{"formula": "Si at the Σ19(331)[1-10] STGB in fcc Al", "case": "most stable site, solute coverage of 1 atom per 0.87 nm²", "xc": "r2SCAN", "r_min(Si–Al) measured from the solute [Å]": 2.54, "site volume of the Si solute from Voronoi tessellation [Å³]": 16.1}